formula & symmetry & case & method & remark & total energy with respect to the Cc-ordered phase [meV/atom] \\
\hline
Al$_{2}$InAs$_{3}$ & Cm & Imm2 site ordering & SCAN0 & doubtful: it includes the strain energy of another functional's geometry & 1.402 \\